First-principles data

an added Ir atom in a-Al2SiO5 (total cell charge -1, mean over cells of the lowest-energy site) was studied in r2SCAN meta-GGA (remark: a learned potential made the glass), where its net Bader charge of Ir equals -0.93 e and its spin moment of the whole cell (N↑ − N↓) equals 0.0 μ_B.